Crystal  Symmetry  System  Theory  Remark  N(E) within ~0.4 eV of E$_F$ [states/eV per atom]
hexagonal Ti$_4$C$_3$Sb  P6$_3$/mmc  -  r2SCAN  -  0.398
orthorhombic Hf$_2$ZrN  Pnna  neutral $\mathrm{Zr_{i}}$, periodic cell with 32 atoms  optB88-vdW  -  0.640
SrCa3Au2Zn6  Pm  -  PBEsol  -  0.558
tetragonal Ti$_2$In$_5$  P4/mbm  -  r2SCAN+rVV10  -  0.617
L21 TiCu$_2$Al  -  -  r2SCAN+rVV10  -  0.425
trigonal Sc$_3$PtAu$_2$In$_3$  P31m  $\mathrm{Cd_{Au}}$, 1 out of 6  HISS  -  0.270
rhombohedral Nb$_2$Zn$_3$Ga  R$\bar{3}$m  $\mathrm{Sc_{Nb}}$, 1 out of 8  HSEsol  -  0.361
Nb3Rh  Pm-3n  -  r2SCAN  -  0.818
monoclinic Y$_3$Sc$_3$C$_2$  C2  -  LDA  -  1.136
α-TiCr$_2$  -  $\mathrm{Rh_{Ti}}$, 1 out of 8  optB88-vdW  -  0.901
rhombohedral Ba$_2$CaAu  R3m  -  HISS  -  0.944
cubic AgIn$_2$  Fm$\bar{3}$m  -  r2SCAN+rVV10  doubtful  0.331